According to MACE-MPA-0 (machine-learned potential), VZr2HfS8 (C222) has a lowest zone-center optical phonon frequency (negative if imaginary) of -125.8 1/cm.
At the SevenNet-l3i5+D3(BJ) (machine-learned potential) level, ScInO3 (R3m) shows a lowest zone-center optical phonon frequency (negative if imaginary) of 106.7 1/cm.